{"compound": "nisbite (NiSb2)", "system": "+2.4% biaxial strain in the (001) plane", "method": "MACE-MPA-0 (machine-learned potential)", "E(ε) − E(0) [meV atom⁻¹]": 9.432, "average in-plane normal stress (+ tensile, − compressive) [GPa]": 2.642}
{"compound": "Nb2Hf3C5", "space_group": "R-3m, #166", "system": "at 2.5 GPa", "method": "r²SCAN", "mean density of states in a window of roughly ±0.2 eV centred on E_F [states/eV per atom]": 0.275}
{"compound": "B3 HfN", "method": "GGA-PBE", "mean density of states in a window of roughly ±0.2 eV centred on E_F [states/eV per atom]": 0.319, "mean Fermi velocity ⟨v_F⟩ [10⁵ m/s]": 7.451}
{"compound": "NbWO4", "space_group": "Cmmm", "system": "-2.4% biaxial strain in the (001) plane", "method": "GGA-PBE", "mean atomic volume [Å³ per atom]": 11}
{"compound": "Sn2SSe", "space_group": "P4/mmm", "system": "on the lattice of Cd2SSe", "method": "PET-OMat-S (machine-learned potential)", "frequency of the lowest Γ-point optical mode (negative values denote imaginary frequencies) [cm⁻¹]": 43.72}
{"compound": "VTiN2", "space_group": "Pmm2, #25", "method": "r²SCAN", "mean atomic volume [Å³ per atom]": 9}
{"compound": "AlSc2N3", "space_group": "P-3m1, #164", "method": "MACE-MPA-0 (machine-learned potential)", "VRH shear modulus G [GPa]": 142.6, "modulus of elasticity (Hill average) [GPa]": 350.1, "elastic modulus C11 [GPa]": 421.9, "elastic modulus C12 [GPa]": 131.4, "elastic modulus C13 [GPa]": 86.74, "elastic modulus C33 [GPa]": 471.2}
{"compound": "LiICl2", "space_group": "R-3m, #166", "method": "SevenNet-0 (machine-learned potential)", "remark": "doubtful: it relaxed to a cell whose proportions differ from the given one's by over 8%", "frequency of the lowest Γ-point optical mode (negative values denote imaginary frequencies) [cm⁻¹]": -125.2}
{"compound": "Mg2PbSSe2", "space_group": "P-3m1, #164", "method": "GGA-PBEsol", "mean atomic volume [Å³ per atom]": 22}
{"compound": "Co3SrO4", "space_group": "P1, #1", "method": "PBE+U", "net spin moment [μB per atom]": 0.0}
{"compound": "NiCoPt2Si4", "space_group": "Pm, #6", "system": "on the lattice of Pt2PdNiSi4", "method": "r²SCAN", "mean density of states in a window of roughly ±0.2 eV centred on E_F [states/eV per atom]": 0.284}
{"compound": "NiPtCo2Fe2", "space_group": "Amm2, #38", "system": "+1% biaxial strain in the (001) plane", "method": "GGA-PBE", "mean atomic volume [Å³ per atom]": 12}
{"compound": "ThHg2", "space_group": "P63/mmc", "system": "-2.4% biaxial strain in the (10-10) plane", "method": "GGA-PBEsol", "mean density of states in a window of roughly ±0.2 eV centred on E_F [states/eV per atom]": 0.664, "average in-plane normal stress (+ tensile, − compressive) [GPa]": -2.509}
{"compound": "hcp Cu", "method": "GGA-PBEsol", "mean density of states in a window of roughly ±0.2 eV centred on E_F [states/eV per atom]": 0.323, "VRH shear modulus G [GPa]": 57.89, "modulus of elasticity (Hill average) [GPa]": 155.5, "elastic modulus C11 [GPa]": 257.2, "elastic modulus C12 [GPa]": 144.8, "elastic modulus C13 [GPa]": 98.40, "observed": "Cu (Fm-3m): shear modulus = 46 GPa (99.90% pure); Cu (phase not stated): Young's modulus = 117 GPa (73 K)"}
{"compound": "ZnPtHf4", "space_group": "C2/m, #12", "method": "LDA", "mean density of states in a window of roughly ±0.2 eV centred on E_F [states/eV per atom]": 0.620}
{"compound": "C", "space_group": "R-3m, #166", "system": "+1.6% biaxial strain in the (0001) plane", "method": "LDA", "E(ε) − E(0) [meV atom⁻¹]": 17.13, "average in-plane normal stress (+ tensile, − compressive) [GPa]": 18.58}